Formula & Symmetry & Functional & Magnetic moment [μB per atom] \\
\hline
KBOS & Cmc2$_1$, orthorhombic & r²SCAN+rVV10 & 0.0 \\